Simulation summary

According to r²SCAN+rVV10, AgNb2Se4 [P3m1, no. 156] has a magnetic moment of 0.0 Bohr magnetons per atom.

At the DFT-r2SCAN level, Rh2O3(II)-type Al2O3 shows a calculated band gap of 6.6 eV. As measured, Al2O3 (hR10, R-3c) has a band gap of 8.7 eV (ceramic, >99% purity).

At the r²SCAN+rVV10 level, the (110) surface of P4O7 [P21/c] shows a surface energy γ of 0.1 J m-2.

At the r²SCAN, against HSE06's band edges level, Mg on Al's site in AlSiCN [P3m1] shows an acceptor energy level E_A measured from the top of the valence band of 0.75 eV and a deepest defect level measured from the nearest band edge of 0.75 eV.

According to DFT-r2SCAN, B2 CdTm has an enthalpy of formation of -0.4 eV/atom.

According to DFT-r2SCAN, V3W5 [P4/mmm, no. 123] has an enthalpy of formation of -0.1 eV/atom.

At the DFT-r2SCAN level, the (010) facet of CPbZr3 [Cmcm, no. 63] shows a surface energy γ of 1.4 J m-2.

At the DFT-PBEsol level, B2 RuSi shows an enthalpy of formation of -0.7 eV/atom. In experiments on RuSi (phase not stated), the formation enthalpy is -84.5 kJ/mol (298 K).

According to DFT-r2SCAN, CdCu2S4Si [Pmn21, no. 31] has an ion-clamped dielectric constant (r²SCAN) of 6.73.

At the DFT-r2SCAN level, Co3Ga2Mn3 [Pmmm, no. 47] (remark: the magnetic order is undecided) shows a magnetic moment of 1.9 Bohr magnetons per atom.

At the DFT-r2SCAN level, a neutral La vacancy (VLa) in In3La2Pt4 [C2/m, no. 12] shows a total magnetic moment change ΔM upon vacancy formation of 0.00 Bohr magnetons.

At the DFT-r2SCAN level, the (010) facet of Cd2PdY [Cmcm, no. 63] (remark: on (010), next to Cd and Y) shows a DFT-r2SCAN reaction barrier for N2 dissociation from the adsorbed molecular precursor of 0.89 eV, a DFT-r2SCAN energy of side-by-side N2 dissociation products of -1.13 eV and an energy of the N2 dissociation transition state with the r2SCAN functional of 0.094 eV.